Simulation summary

| crystal | space group | case | functional | calculated E_gap [eV] |
|---|---|---|---|---|
| magnesium boron nitride | P4/mmm, no. 123 | external pressure of 5 GPa | B1WC | 1.26 |
| ScCoIr2B2 | Cccm, no. 66 | +2% biaxial strain in (010), no Poisson relaxation | LDA | 0.00 |